Calculated properties

## KNaGe2As2 [P3m1], (11-20) surface, 3.8 Å film
PBEsol+D3(BJ) results
remark: doubtful: it includes the strain energy of another functional's geometry
specific surface energy: 0.62 J/m^2

## aluminium selenide (Al2Se3) [Imm2], (110)-oriented surface, 14.5 Å thin film
r²SCAN results
specific surface energy: 0.45 J/m^2

## ordered Zr0.4Ti0.6C(001) slab [Immm], 7.9 Å thin film
GGA-PBEsol results
specific surface energy: 3.47 J/m^2

## PtSn4(101) slab [P4/nbm], 8.5 Å thin film
BEEF-vdW results
remark: doubtful: it includes the strain energy of another functional's geometry
specific surface energy: 0.51 J/m^2

## InTeS(010) slab [P2_1/c], 10.4 Å thin film
PBEsol+D3(BJ) results
remark: doubtful: it includes the strain energy of another functional's geometry
specific surface energy: 0.51 J/m^2

## TiSnS2Se2(110) slab [Imm2], 15.3 Å thin film
r²SCAN results
specific surface energy: 0.25 J/m^2

## TiRu3Al2(010) slab [Cmmm], 19.0 Å thin film
r²SCAN results
specific surface energy: 2.34 J/m^2

## HfGeSi2O8(100) slab [Cmm2], 9.2 Å thin film
SevenNet-0 (machine-learned potential) results
specific surface energy: 0.89 J/m^2